DFT results

compound, system, functional, remark, ¹⁷O quadrupolar coupling constant C_Q [MHz]
non-crystalline Ga-Zn oxide of metal composition Ga:Zn = 5:1, "O atom (bonded to 3 Ga at 1.84 to 1.93 Å) (the higher in coupling of 2 such), pristine structure from quench run 3", LAK on r²SCAN geometries, such values missed their lab check; a learned potential made the glass, 5.60